First-principles data

MgAg2GeO4 (I-4), (100) surface, 10.0 Å film by GGA-PBEsol -> electron affinity 5.28 eV
Zr$_2$AuAg(100) surface (I4/mmm), film thickness 8.5 Å by HSE06 hybrid DFT -> calculated band gap 0.00 eV